Calculated properties

triclinic Fe₂Co₁₃ (P-1, no. 2) was studied in r2SCAN, where its single-crystal elastic constant C11 equals 368 GPa, its single-crystal elastic constant C12 equals 128 GPa, its single-crystal elastic constant C13 equals 133 GPa, its single-crystal elastic constant C22 equals 324 GPa, its single-crystal elastic constant C23 equals 170 GPa and its single-crystal elastic constant C33 equals 297 GPa.
Within r2SCAN, tetragonal GaAl₈ (I4/mmm, no. 139) is found to have a volume per atom of 16.0 Å³ per atom.